Relaxed structures from a DFT study of these cases:
- Hf on Ga's site with added H near the interface of amorphous Al2O3 on β-Ga2O3(-201)
- Hf on Ga's site near the interface of amorphous Al2O3 on β-Ga2O3(-201)

They can include metastable forms and reference structures, such as a clean host or a free molecule. Learned potentials proposed many of the starting structures, and made any amorphous part.

A periodic cell (Al48Ga59HHfO162, charge +2), relaxed in r2SCAN:
271
Lattice="10.5862 0 0 0.3246 10.5813 0 0 0 25.3893" pbc="T T T"
Al 0.458 9.942 0.018
Ga 5.973 8.687 0.122
Ga 3.682 6.666 0.202
Ga 9.882 2.267 0.335
Ga 7.827 0.15 0.41
Ga 1.692 4.244 0.43
O 3.376 4.868 0.831
O 5.446 6.954 0.796
O 0.982 2.689 1.099
O 0.394 5.522 1.077
O 7.598 9.09 1.051
O 4.764 9.96 1.104
O 9.59 0.478 1.181
O 3.881 1.923 1.237
O 6.216 4.028 1.159
O 8.388 6.141 1.161
O 6.656 1.438 1.27
O 2.617 7.692 1.285
O 10.486 8.498 1.307
O 1.849 10.44 1.311
O 8.831 3.389 1.424
Ga 6.465 5.891 2.006
Ga 4.345 3.77 2.076
Ga 3.215 9.286 2.143
Ga 2.083 1.612 2.221
Ga 1.04 7.188 2.22
Ga 8.695 8.029 2.171
Ga 5.076 0.8 2.399
Ga 7.28 2.906 2.468
Ga 9.396 4.95 2.462
Ga 10.845 10.123 2.614
O 4.95 5.313 3.132
O 2.774 3.215 3.182
O 7.131 7.362 3.162
O 3.322 0.397 3.291
O 5.516 2.533 3.327
O 9.9 6.721 3.254
O 7.688 4.643 3.364
O 2.063 6.051 3.445
O 4.279 8.21 3.425
O 1.492 8.839 3.393
O 0.637 1.079 3.499
O 9.272 9.447 3.466
O 6.447 10.274 3.522
O 8.322 1.787 3.618
O 10.518 3.955 3.602
Ga 3.787 6.508 3.918
Ga 5.989 8.544 3.984
Ga 7.799 0.109 4.124
Ga 10.016 2.275 4.13
Ga 1.664 4.37 4.06
Ga 3.197 0.543 5.131
Ga 9.761 6.908 5.103
Ga 5.399 2.656 5.167
Ga 7.597 4.779 5.197
Ga 1.385 8.98 5.213
O 4.886 0.988 5.737
O 7.075 3.114 5.783
O 9.28 5.255 5.787
O 0.836 7.321 5.766
O 3.054 9.469 5.771
O 4.24 3.847 5.921
O 6.429 5.967 5.932
O 3.668 6.623 5.857
O 8.607 8.068 5.936
O 5.854 8.722 5.886
O 7.687 0.278 5.978
O 2.071 1.744 5.959
O 9.884 2.422 5.994
O 1.494 4.53 5.952
O 10.809 10.182 5.99
Ga 2.704 3.259 6.939
Ga 4.88 5.382 6.886
Ga 1.932 6.267 6.902
Ga 7.051 7.506 6.912
Ga 4.106 8.373 6.913
Ga 9.217 9.62 6.933
Ga 6.255 10.495 6.944
Ga 0.505 1.171 6.951
Ga 8.125 2.047 6.991
Ga 10.317 4.174 6.993
O 3.145 5.019 7.946
O 5.277 7.124 7.948
O 9.327 0.804 7.985
O 6.58 1.437 8.011
O 0.936 2.955 8.001
O 8.762 3.591 8.034
O 2.528 7.803 7.969
O 7.448 9.237 7.966
O 4.725 9.898 7.989
O 0.413 5.738 8.117
O 1.543 0.136 8.217
O 3.735 2.221 8.232
O 5.874 4.342 8.25
O 8.045 6.439 8.221
O 10.22 8.571 8.205
Ga 1.343 9.031 8.646
Ga 3.256 0.524 8.753
Ga 5.443 2.629 8.781
Ga 7.581 4.758 8.802
Ga 9.711 6.908 8.759
H 1.279 6.176 9.57
Ga 9.185 0.937 9.824
Ga 0.778 3.068 9.848
Ga 3.192 4.938 9.764
Ga 5.251 7.242 9.782
Ga 7.338 9.398 9.809
O 0.291 1.385 10.398
O 2.501 3.415 10.427
O 1.829 6.2 10.405
O 6.895 7.71 10.418
O 9.02 9.838 10.389
O 4.685 5.634 10.499
O 1.214 9.094 10.544
O 5.876 0.027 10.594
O 3.115 0.6 10.639
O 8.03 2.128 10.615
O 4.093 8.45 10.587
O 5.298 2.783 10.657
O 10.209 4.246 10.662
O 7.481 4.907 10.682
O 9.714 6.996 10.662
Ga 1.328 0.35 11.614
Hf 2.484 7.872 11.641
Ga 10.016 8.771 11.622
Ga 4.715 10.039 11.637
Ga 6.507 1.54 11.655
Ga 3.552 2.384 11.685
Ga 8.649 3.628 11.662
Ga 5.731 4.514 11.736
Ga 7.868 6.642 11.716
Ga 10.707 5.715 11.806
O 1.987 1.818 12.648
O 10.712 10.273 12.593
O 4.74 1.154 12.72
O 6.939 3.289 12.749
O 4.149 3.931 12.67
O 6.336 6.062 12.715
O 8.524 8.178 12.66
O 2.853 9.607 12.689
O 7.538 0.435 12.821
O 9.724 2.569 12.826
O 1.337 4.685 12.814
O 9.085 5.419 12.809
O 0.692 7.488 12.783
O 5.683 8.893 12.822
O 3.516 6.76 12.966
Ga 9.231 0.89 13.369
Ga 0.818 3.011 13.41
Ga 7.366 9.358 13.44
Ga 2.999 5.066 13.528
Ga 5.213 7.254 13.524
Al 4.663 1.207 14.547
Al 2.777 9.754 14.485
Al 6.88 3.383 14.568
Al 9.111 5.498 14.652
Al 0.548 7.632 14.651
O 4.445 10.144 14.924
O 6.293 1.756 14.989
O 1.276 0.279 15.129
O 8.541 3.869 15.077
O 10.766 5.956 15.104
O 9.078 0.978 15.189
O 0.74 2.951 15.229
O 5.658 4.541 15.222
O 2.157 8.239 15.162
O 2.88 5.047 15.308
O 7.984 6.687 15.325
O 5.311 7.372 15.345
O 7.246 9.491 15.264
O 3.517 2.316 15.354
O 9.968 8.756 15.398
Al 1.838 1.732 16.032
Al 6.421 6.08 15.979
Al 7.286 0.685 16.139
Al 4.064 3.883 16.145
Al 9.625 2.741 16.237
Al 5.547 9.06 16.194
Al 10.476 10.36 16.197
Al 1.344 5.138 16.482
Al 8.445 8.299 16.46
O 5.619 0.143 17.048
Al 2.328 8.311 17.004
O 0.099 1.391 17.122
O 7.953 2.268 17.052
O 10.457 4.178 17.199
O 8.709 10.201 17.24
O 1.474 6.781 17.33
O 6.73 8.075 17.349
O 3.936 9.061 17.255
O 6.935 5.234 17.42
O 1.03 9.48 17.44
O 2.634 4.152 17.453
O 2.593 1.042 17.55
O 5.086 3.507 17.68
O 9.297 7.18 17.708
Al 4.079 0.151 17.936
Al 6.971 3.392 18.121
Al 1.062 0.442 18.303
Al 8.217 5.921 18.396
Al 0.314 7.4 18.708
Al 3.802 4.104 18.751
Al 7.787 0.517 18.852
Al 10.212 4.081 18.941
O 8.46 4.227 19.006
Al 6.616 8.251 19.136
O 6.62 1.892 19.171
O 10.69 5.73 19.561
O 2.097 7.896 19.592
O 4.365 0.435 19.675
O 4.167 5.559 19.662
O 7.477 6.79 19.737
O 4.91 8.334 19.713
O 7.54 9.613 19.716
O 9.153 0.673 19.889
O 0.472 2.847 19.854
O 10.294 8.572 19.924
O 1.171 0.154 19.963
O 3.484 2.921 20.014
Al 3.596 7.169 20.123
Al 5.211 2.054 20.291
Al 1.938 3.051 20.832
Al 4.406 9.704 20.805
Al 10.532 1.258 20.916
Al 1.226 9.089 20.855
Al 9.056 9.586 20.882
O 5.813 3.713 20.96
Al 5.028 5.293 21.342
Al 0.323 5.808 21.314
Al 7.983 6.483 21.414
O 1.66 4.646 21.671
O 9.241 5.228 21.846
O 4.081 6.853 21.806
O 2.907 9.406 21.768
O 8.644 8.022 21.932
O 10.597 10.224 21.928
O 5.397 1.468 21.984
O 1.566 1.805 21.961
O 0.911 7.317 21.993
O 6.402 6.231 22.088
O 5.537 9.308 22.093
O 9.495 2.2 22.237
O 8.141 10.54 22.319
Al 6.158 0.06 22.751
Al 5.607 3.131 22.762
O 4.288 4.399 22.763
Al 5.479 7.633 22.833
Al 8.892 3.725 22.9
Al 9.255 0.642 23.216
Al 2.649 4.752 23.169
O 7.192 3.702 23.489
Al 3.099 9.402 23.559
Al 1.738 1.711 23.683
Al 0.978 7.366 23.729
Al 8.623 8.288 23.68
O 6.915 7.959 24
O 3.054 0.522 24.103
O 2.064 3.398 24.154
O 2.185 6.121 24.22
O 9.866 7.037 24.238
O 4.262 8.147 24.196
O 1.522 8.947 24.265
O 0.235 1.026 24.365
O 5.268 2.421 24.412
O 9.755 4.133 24.419
O 9.405 9.728 24.411
O 6.203 10.499 24.51
O 8.258 1.677 24.68
Al 4.486 0.975 25.138
Al 6.819 2.885 25.138
Al 9.58 5.655 25.291

A periodic cell (Al48Ga59HHfO162, charge +2), relaxed in r2SCAN:
271
Lattice="10.5862 0 0 0.3246 10.5813 0 0 0 25.3893" pbc="T T T"
Al 0.456 9.937 0.018
Ga 5.967 8.676 0.124
Ga 3.675 6.655 0.204
Ga 9.873 2.259 0.337
Ga 7.82 0.139 0.41
Ga 1.681 4.237 0.431
O 3.366 4.858 0.831
O 5.439 6.941 0.797
O 0.972 2.681 1.096
O 0.387 5.518 1.077
O 7.591 9.08 1.055
O 4.76 9.944 1.106
O 9.583 0.47 1.181
O 3.875 1.909 1.234
O 6.196 4.013 1.163
O 8.378 6.132 1.16
O 6.645 1.422 1.272
O 2.609 7.683 1.284
O 10.477 8.49 1.308
O 1.843 10.429 1.308
O 8.807 3.377 1.415
Ga 6.449 5.877 2.014
Ga 4.332 3.754 2.074
Ga 3.207 9.272 2.143
Ga 2.072 1.597 2.213
Ga 1.028 7.178 2.219
Ga 8.682 8.018 2.178
Ga 5.068 0.781 2.399
Ga 7.26 2.887 2.47
Ga 9.374 4.941 2.46
Ga 10.832 10.107 2.613
O 4.934 5.298 3.136
O 2.762 3.198 3.171
O 7.115 7.351 3.171
O 3.312 0.38 3.288
O 5.497 2.507 3.337
O 9.883 6.711 3.255
O 7.659 4.627 3.352
O 2.051 6.039 3.435
O 4.266 8.196 3.435
O 1.482 8.828 3.392
O 0.627 1.064 3.494
O 9.259 9.435 3.47
O 6.431 10.259 3.538
O 8.304 1.767 3.615
O 10.503 3.937 3.58
Ga 3.771 6.492 3.921
Ga 1.649 4.354 4.041
Ga 5.974 8.531 4
Ga 7.785 0.093 4.138
Ga 10 2.26 4.113
Ga 3.173 0.52 5.123
Ga 9.738 6.886 5.108
Ga 5.369 2.62 5.179
Ga 7.553 4.756 5.183
Ga 1.361 8.958 5.212
O 9.241 5.223 5.745
O 4.853 0.952 5.771
O 7.046 3.088 5.778
O 0.82 7.299 5.761
O 3.03 9.452 5.774
O 2.055 1.722 5.947
O 4.223 3.831 5.924
O 1.484 4.502 5.92
O 6.407 5.954 5.932
O 3.653 6.611 5.86
O 8.586 8.053 5.945
O 5.824 8.713 5.915
O 7.658 0.252 5.993
O 9.855 2.394 5.975
O 10.781 10.157 5.987
Ga 0.479 1.156 6.928
Ga 2.67 3.26 6.922
Ga 4.855 5.362 6.891
Ga 1.885 6.237 6.93
Ga 7.049 7.475 6.929
Ga 4.074 8.332 6.888
Ga 8.089 2.014 6.987
Ga 10.282 4.148 6.953
Ga 9.201 9.595 6.952
Ga 6.224 10.463 6.979
O 5.281 7.098 7.949
O 9.295 0.774 7.982
O 6.533 1.421 8.023
O 0.917 2.916 7.963
O 8.74 3.546 8.013
O 3.113 5.029 7.953
O 0.346 5.657 8.01
O 2.514 7.79 7.975
O 7.411 9.221 7.994
O 4.647 9.844 8.079
O 1.505 0.124 8.201
O 3.715 2.24 8.211
O 5.877 4.344 8.247
O 8.06 6.423 8.242
O 10.208 8.535 8.219
Ga 3.195 0.58 8.725
Ga 1.321 9.012 8.651
Ga 5.415 2.647 8.785
Ga 7.596 4.731 8.791
Ga 9.767 6.843 8.779
H 4.096 8.95 9.586
Ga 9.174 0.928 9.82
Ga 0.768 3.048 9.801
Ga 3.001 5.075 9.786
Ga 5.367 7.061 9.771
Ga 7.322 9.383 9.842
O 0.282 1.377 10.379
O 2.47 3.443 10.396
O 6.917 7.683 10.449
O 4.131 8.432 10.427
O 9.013 9.829 10.399
O 4.632 5.58 10.495
O 1.264 9.144 10.548
O 5.856 0.003 10.638
O 3.12 0.603 10.621
O 8.022 2.121 10.611
O 10.175 4.213 10.595
O 1.807 6.245 10.606
O 5.286 2.769 10.662
O 7.466 4.895 10.672
O 9.719 7.003 10.675
Ga 1.333 0.351 11.588
Ga 10.007 8.781 11.645
Ga 6.509 1.544 11.655
Ga 3.53 2.43 11.658
Ga 8.648 3.628 11.657
Ga 5.717 4.504 11.733
Ga 0.198 5.663 11.653
Ga 7.915 6.619 11.736
Hf 2.389 7.823 11.69
Ga 4.7 10.12 11.756
O 1.985 1.826 12.622
O 10.72 10.29 12.588
O 4.738 1.196 12.742
O 6.941 3.291 12.745
O 4.14 3.939 12.677
O 6.349 6.053 12.706
O 8.53 8.178 12.681
O 2.936 9.633 12.675
O 7.539 0.44 12.826
O 9.726 2.572 12.814
O 1.318 4.691 12.833
O 9.139 5.417 12.769
O 0.711 7.591 12.831
O 5.69 8.882 12.809
O 3.555 6.791 12.966
Ga 9.235 0.898 13.369
Ga 0.82 3.01 13.406
Ga 7.369 9.362 13.444
Ga 2.99 5.092 13.509
Ga 5.244 7.247 13.539
Al 2.808 9.773 14.478
Al 4.678 1.237 14.569
Al 6.9 3.4 14.565
Al 9.145 5.515 14.615
Al 0.566 7.666 14.684
O 4.475 10.164 14.926
O 6.311 1.776 14.993
O 1.303 0.297 15.122
O 8.565 3.891 15.057
O 0.199 5.983 15.106
O 9.092 0.992 15.19
O 0.748 2.96 15.224
O 5.677 4.558 15.218
O 2.184 8.264 15.171
O 2.893 5.072 15.295
O 8.009 6.695 15.31
O 7.26 9.504 15.268
O 3.527 2.34 15.363
O 5.339 7.383 15.355
O 9.98 8.782 15.418
Al 1.851 1.748 16.033
Al 6.451 6.088 15.974
Al 7.304 0.708 16.143
Al 4.076 3.913 16.139
Al 9.641 2.766 16.229
Al 5.57 9.077 16.2
Al 10.488 10.383 16.208
Al 1.359 5.163 16.475
Al 8.46 8.313 16.465
O 7.969 2.299 17.038
Al 2.348 8.336 17.012
O 5.636 0.164 17.05
O 0.116 1.41 17.122
O 10.475 4.196 17.195
O 8.72 10.226 17.248
O 1.488 6.806 17.327
O 3.958 9.081 17.26
O 2.651 4.18 17.445
O 6.956 5.247 17.418
O 6.752 8.093 17.353
O 1.049 9.504 17.443
O 2.609 1.063 17.554
O 5.1 3.526 17.676
O 9.313 7.193 17.709
Al 4.096 0.17 17.937
Al 6.986 3.406 18.117
Al 1.079 0.465 18.308
Al 8.238 5.931 18.397
Al 3.814 4.114 18.747
Al 0.328 7.408 18.711
Al 7.794 0.52 18.861
Al 10.227 4.088 18.936
O 8.476 4.236 19.006
Al 6.626 8.255 19.14
O 6.633 1.902 19.165
O 10.703 5.737 19.56
O 2.108 7.905 19.592
O 4.378 0.442 19.677
O 4.176 5.564 19.666
O 7.49 6.795 19.737
O 4.92 8.337 19.716
O 7.548 9.617 19.723
O 0.484 2.85 19.849
O 9.16 0.679 19.896
O 10.304 8.579 19.925
O 1.18 0.163 19.966
O 3.494 2.926 20.008
Al 3.605 7.174 20.127
Al 5.224 2.061 20.29
Al 1.948 3.054 20.83
Al 4.415 9.709 20.806
Al 10.538 1.263 20.92
Al 1.235 9.098 20.855
Al 9.064 9.588 20.887
O 5.821 3.716 20.963
Al 5.033 5.295 21.345
Al 0.33 5.809 21.314
Al 7.99 6.484 21.415
O 1.667 4.646 21.671
O 9.247 5.228 21.845
O 4.086 6.855 21.809
O 2.915 9.409 21.768
O 8.65 8.023 21.934
O 10.604 10.227 21.93
O 5.406 1.47 21.983
O 1.572 1.81 21.962
O 0.917 7.317 21.993
O 6.407 6.233 22.086
O 5.544 9.309 22.095
O 9.499 2.202 22.24
O 8.146 10.541 22.32
Al 6.163 0.061 22.753
Al 5.612 3.132 22.764
O 4.292 4.398 22.764
Al 5.483 7.634 22.835
Al 8.895 3.726 22.901
Al 9.258 0.641 23.218
Al 2.652 4.748 23.172
O 7.196 3.704 23.493
Al 3.102 9.4 23.56
Al 1.738 1.709 23.684
Al 0.979 7.364 23.729
Al 8.624 8.283 23.682
O 6.917 7.954 24.003
O 3.055 0.52 24.103
O 2.062 3.396 24.155
O 2.188 6.119 24.219
O 9.867 7.034 24.239
O 4.265 8.147 24.198
O 1.523 8.944 24.264
O 0.234 1.022 24.365
O 5.272 2.418 24.411
O 9.755 4.132 24.42
O 9.404 9.723 24.411
O 6.204 10.494 24.512
O 8.253 1.669 24.68
Al 4.488 0.972 25.136
Al 6.821 2.883 25.14
Al 9.576 5.654 25.291

A periodic cell (Al48Ga59HHfO162, charge +2), relaxed in r2SCAN:
271
Lattice="10.5862 0 0 0.3246 10.5813 0 0 0 25.3893" pbc="T T T"
Al 0.481 9.925 0.015
Ga 5.995 8.677 0.127
Ga 3.699 6.655 0.207
Ga 9.894 2.247 0.341
Ga 7.837 0.141 0.411
Ga 1.705 4.228 0.438
O 3.391 4.856 0.811
O 5.468 6.938 0.778
O 7.622 9.076 1.039
O 0.996 2.666 1.08
O 0.421 5.516 1.059
O 8.415 6.136 1.137
O 4.782 9.952 1.094
O 9.604 0.464 1.167
O 3.894 1.91 1.232
O 6.213 4.021 1.158
O 6.668 1.434 1.258
O 2.627 7.689 1.268
O 10.504 8.486 1.29
O 1.864 10.425 1.297
O 8.813 3.379 1.385
Ga 6.467 5.876 2.011
Ga 4.352 3.759 2.074
Ga 3.228 9.272 2.145
Ga 2.093 1.595 2.217
Ga 1.054 7.179 2.217
Ga 8.709 8.013 2.17
Ga 5.082 0.787 2.408
Ga 9.392 4.943 2.447
Ga 7.28 2.893 2.472
Ga 10.855 10.107 2.61
O 4.949 5.304 3.127
O 7.137 7.349 3.148
O 2.775 3.206 3.155
O 9.907 6.71 3.241
O 3.328 0.378 3.284
O 5.516 2.518 3.324
O 7.68 4.634 3.339
O 2.076 6.034 3.421
O 4.293 8.189 3.412
O 1.502 8.826 3.386
O 0.643 1.067 3.481
O 9.28 9.436 3.45
O 6.462 10.252 3.507
O 8.333 1.764 3.593
O 10.525 3.93 3.554
Ga 3.79 6.495 3.934
Ga 1.665 4.356 4.045
Ga 5.999 8.527 3.992
Ga 7.808 0.093 4.129
Ga 10.021 2.261 4.121
Ga 3.194 0.516 5.131
Ga 9.758 6.884 5.102
Ga 5.384 2.639 5.171
Ga 7.569 4.765 5.18
Ga 1.382 8.954 5.214
O 4.886 0.96 5.719
O 9.263 5.217 5.724
O 0.842 7.29 5.744
O 7.07 3.089 5.752
O 3.056 9.438 5.758
O 2.065 1.715 5.943
O 4.231 3.832 5.924
O 1.495 4.491 5.917
O 6.416 5.953 5.93
O 3.664 6.607 5.858
O 8.607 8.052 5.928
O 5.858 8.704 5.885
O 7.685 0.258 5.976
O 9.872 2.393 5.976
O 10.801 10.158 5.98
Ga 0.501 1.145 6.945
Ga 2.683 3.243 6.934
Ga 4.86 5.371 6.9
Ga 1.9 6.233 6.928
Ga 7.058 7.484 6.922
Ga 4.098 8.347 6.915
Ga 9.221 9.591 6.947
Ga 6.25 10.475 6.945
Ga 8.108 2.023 6.983
Ga 10.293 4.146 6.955
O 5.28 7.112 7.949
O 9.314 0.776 7.981
O 6.553 1.432 7.999
O 0.919 2.907 7.969
O 8.74 3.563 8.005
O 3.112 5.012 7.951
O 0.355 5.656 8.001
O 2.526 7.776 7.975
O 7.447 9.224 7.968
O 4.717 9.879 7.982
O 1.535 0.101 8.208
O 3.716 2.2 8.212
O 5.871 4.335 8.232
O 8.069 6.428 8.219
O 10.232 8.531 8.211
Ga 3.244 0.507 8.738
Ga 1.345 8.998 8.67
Ga 5.412 2.636 8.762
Ga 7.579 4.75 8.773
Ga 9.772 6.842 8.763
Ga 9.173 0.917 9.821
Ga 0.764 3.039 9.809
Ga 2.999 5.066 9.785
Ga 5.229 7.221 9.784
Ga 7.327 9.376 9.812
O 0.275 1.369 10.398
O 2.464 3.438 10.405
O 6.872 7.696 10.427
O 9.007 9.823 10.403
O 4.614 5.626 10.478
O 5.862 0.004 10.603
O 3.106 0.612 10.623
O 8.014 2.111 10.606
O 5.277 2.774 10.641
O 10.178 4.21 10.612
O 1.792 6.227 10.612
O 4.085 8.442 10.601
O 1.217 9.124 10.568
O 7.455 4.895 10.656
O 9.68 6.991 10.656
Ga 1.32 0.327 11.608
Ga 6.482 1.535 11.632
Ga 3.521 2.392 11.639
Ga 8.631 3.63 11.634
Hf 2.462 7.823 11.617
Ga 10.016 8.762 11.636
Ga 4.678 10.036 11.636
Ga 5.694 4.514 11.678
Ga 0.184 5.692 11.665
Ga 7.887 6.627 11.689
O 1.971 1.813 12.64
O 10.694 10.281 12.61
O 4.717 1.163 12.712
O 6.912 3.295 12.723
O 4.129 3.926 12.658
O 6.332 6.047 12.694
O 8.512 8.171 12.675
O 2.867 9.638 12.699
O 7.507 0.451 12.832
O 9.684 2.577 12.823
O 9.107 5.416 12.765
O 0.66 7.554 12.805
O 5.662 8.908 12.843
O 1.284 4.688 12.852
O 3.491 6.798 13.069
Ga 9.206 0.896 13.355
Ga 0.788 3.002 13.376
Ga 7.352 9.364 13.416
Ga 2.97 5.054 13.486
Ga 5.233 7.25 13.495
Al 4.647 1.237 14.523
Al 6.851 3.397 14.525
Al 2.795 9.781 14.471
Al 9.093 5.5 14.593
Al 0.464 7.643 14.611
O 6.274 1.776 14.987
H 2.808 7.422 14.971
O 4.437 10.173 14.964
O 8.509 3.886 15.067
O 10.729 5.986 15.13
O 2.187 8.166 15.091
O 1.261 0.223 15.164
O 9.069 0.98 15.186
O 0.708 2.919 15.199
O 5.618 4.548 15.199
O 3.485 2.342 15.338
O 2.847 5.114 15.293
O 7.949 6.686 15.29
O 5.269 7.388 15.344
O 7.242 9.491 15.259
O 9.971 8.767 15.432
Al 6.384 6.076 15.939
Al 1.815 1.724 16.005
Al 7.285 0.699 16.119
Al 4.032 3.912 16.128
Al 9.613 2.75 16.195
Al 5.529 9.086 16.209
Al 10.475 10.369 16.224
Al 8.387 8.316 16.403
Al 1.325 5.197 16.496
O 5.629 0.168 17.05
O 7.95 2.266 17.042
O 0.081 1.427 17.114
O 10.465 4.195 17.185
O 8.709 10.21 17.233
O 6.715 8.1 17.344
O 3.943 9.107 17.327
O 6.852 5.23 17.401
O 1.407 6.853 17.391
O 2.651 4.252 17.461
O 1.038 9.554 17.497
O 2.585 1.107 17.554
O 5.064 3.472 17.664
O 9.185 7.146 17.664
Al 2.356 8.369 17.665
Al 4.089 0.227 17.933
Al 6.941 3.365 18.088
Al 1.04 0.546 18.326
Al 8.123 5.887 18.374
Al 10.673 7.329 18.638
Al 3.821 4.125 18.75
Al 7.82 0.533 18.833
Al 10.192 4.071 18.919
O 8.436 4.217 18.965
Al 6.668 8.275 19.128
O 6.636 1.889 19.171
O 2.337 8.052 19.487
O 10.661 5.729 19.553
O 4.378 0.463 19.677
O 4.223 5.572 19.668
O 7.493 6.792 19.735
O 5.003 8.353 19.749
O 7.605 9.62 19.707
O 0.488 2.854 19.833
O 9.205 0.679 19.857
O 10.368 8.55 19.884
O 1.211 0.186 19.971
O 3.502 2.945 20.015
Al 3.722 7.188 20.157
Al 5.235 2.065 20.299
Al 1.952 3.061 20.826
Al 1.273 9.127 20.846
Al 4.449 9.732 20.812
Al 10.552 1.271 20.928
Al 9.092 9.594 20.876
O 5.846 3.709 20.967
Al 0.338 5.81 21.306
Al 5.067 5.279 21.363
Al 8.008 6.482 21.412
O 1.677 4.655 21.658
O 9.262 5.224 21.834
O 4.122 6.848 21.829
O 2.944 9.411 21.763
O 0.98 7.33 21.929
O 8.69 8.02 21.909
O 10.622 10.213 21.902
O 5.421 1.463 21.984
O 1.576 1.821 21.96
O 6.435 6.229 22.094
O 5.569 9.318 22.102
O 9.509 2.196 22.226
O 8.173 10.543 22.301
Al 6.194 0.064 22.76
Al 5.632 3.12 22.778
O 4.307 4.384 22.76
Al 5.519 7.641 22.848
Al 8.911 3.721 22.904
Al 9.273 0.642 23.226
Al 2.669 4.746 23.168
O 7.215 3.7 23.493
Al 3.137 9.408 23.562
Al 1.76 1.711 23.687
Al 1.024 7.373 23.686
Al 8.661 8.28 23.668
O 6.956 7.958 23.992
O 3.085 0.529 24.094
O 2.078 3.4 24.148
O 2.221 6.135 24.186
O 9.914 7.027 24.193
O 4.299 8.158 24.194
O 1.55 8.95 24.236
O 0.255 1.015 24.348
O 5.299 2.411 24.416
O 9.785 4.138 24.401
O 9.435 9.717 24.392
O 6.239 10.493 24.512
O 8.279 1.66 24.662
Al 4.516 0.966 25.148
Al 6.848 2.882 25.155
Al 9.617 5.66 25.274
